LuTe₃ in #63 | r²SCAN + SOC (remark: The undoped crystal's own electrons and holes change the coefficient by 10 μV/K or more up to 10²⁰ per cm³ at 300 K, up to 10²¹ at 600 K and up to 10²¹ at 900 K, and the second set's often at heavier doping and lower temperature too. Those values, of which some even have their sign reversed, hang on the overlap, and on giving electrons and holes the same relaxation time. r2SCAN can close a real gap) | undoped Seebeck coefficient (b, 300 K) 3 μV/K | undoped Seebeck coefficient (b, 600 K) 12 μV/K | undoped Seebeck coefficient (b, 900 K) 29 μV/K
PbO in #62 | r²SCAN + SOC | undoped Seebeck coefficient (900 K) -858 μV/K
Bi2Te3 in P-3m1 | r²SCAN + SOC (remark: The undoped crystal's own electrons and holes change the coefficient by 10 μV/K or more up to 10¹⁹ per cm³ at 300 K, up to 10²⁰ at 600 K and up to 10²⁰ at 900 K, and the second set's often at heavier doping and lower temperature too. Those values, of which some even have their sign reversed, hang on the gap, and on giving electrons and holes the same relaxation time. r2SCAN usually makes a gap too narrow. HSE06 gives these bands a gap of 0.11 eV) | undoped Seebeck coefficient (900 K) -24 μV/K
Sr₃SbN in #194 | HSE06 + SOC | undoped Seebeck coefficient (900 K) 62 μV/K
YPtGe2 in Immm | HSE06 + SOC | undoped Seebeck coefficient (300 K) 3 μV/K | undoped Seebeck coefficient (600 K) 7 μV/K
Rh2Se3 in Pbcn | r²SCAN + SOC (remark: The undoped crystal's own electrons and holes change the coefficient by 10 μV/K or more up to 10²⁰ per cm³ at 300 K, up to 10²⁰ at 600 K and up to 10²¹ at 900 K, and the second set's often at heavier doping and lower temperature too. Those values, of which some even have their sign reversed, hang on the overlap, and on giving electrons and holes the same relaxation time. r2SCAN can close a real gap) | undoped Seebeck coefficient (b, 600 K) -9 μV/K
WMoS₄ in #187 | HSE06 + SOC | undoped Seebeck coefficient (a, 600 K) -238 μV/K | undoped Seebeck coefficient (a, 900 K) -122 μV/K | undoped Seebeck coefficient (c, 600 K) 803 μV/K | undoped Seebeck coefficient (c, 900 K) 250 μV/K
SbTe in #164 | r²SCAN + SOC (remark: The undoped crystal's own electrons and holes change the coefficient by 10 μV/K or more up to 10¹⁹ per cm³ at 300 K, up to 10²⁰ at 600 K and up to 10²⁰ at 900 K, and the second set's often at heavier doping and lower temperature too. Those values hang on the overlap, and on giving electrons and holes the same relaxation time. r2SCAN can close a real gap. HSE06 gives these bands no gap) | undoped Seebeck coefficient (a, 900 K) 7 μV/K | undoped Seebeck coefficient (c, 300 K) 135 μV/K | undoped Seebeck coefficient (c, 600 K) 117 μV/K